DFT results

According to r²SCAN, Ga6PSb2As3 in P1 has a mixing enthalpy with respect to C2 Ga6PAs5 and C2 Ga6PSb5 of 17.01 meV atom⁻¹. At the r2SCAN+SOC level, the (110) face of TaNbWMo intermetallic in P4mm (4.5 Å slab) shows a near-Fermi-level density of states (DOS, window half-width ≈ 0.2 eV) of 1.295 states/eV per atom. At the LDA level, a neutral Cu vacancy in MgH6Cu3O6Cl2 in P-3m1 (36-atom cell) (remark: doubtful) shows a M_tot per cell of 0.000 Bohr magnetons and a largest atomic spin magnetic moment of 0.000 Bohr magnetons. According to mBEEF, a Rb2MgCl2I2(100) slab in I4/mmm (5.1 Å slab) has an electron affinity of 1.89 eV. At the SOGGA level, Sn4Ge5Si7 in P3m1 shows a calculated occupied-unoccupied gap of 0.000 eV. At the GGA-PBEsol level, GaSn2As (gallium tin arsenide) in I-42d shows a heat of formation of -0.02 eV per atom. At the HSE level, a (100) thin film of AuIn8Bi2 intermetallic (ca. 8 Å thick, in the ordered crystal's own setting, outermost In sites occupied by Sn) shows a calculated band gap of 0.00 eV. At the GGA-PBEsol level, a (010) thin film of Bi2InSbTe6 (ca. 10 Å thick, in the ordered crystal's own setting, outermost Sb sites occupied by V) shows a total magnetic moment per atom of 0.20 μB per atom.